Crystal, Space group, Functional, ΔEf [eV atom⁻¹]
Cu5CdSi8O20(OH)4, P-1, r²SCAN+U+rVV10, -2.16